compound & space group & system & functional & mean radial displacement of the defect's first coordination shell (positive outward) [Å] & largest displacement of a host atom [Å] \\
\hline
LaNi3Cu & Imma & neutral Ni vacancy (6-fold site), 30-atom cell & DFT (r2SCAN) & -0.053 & 0.116 \\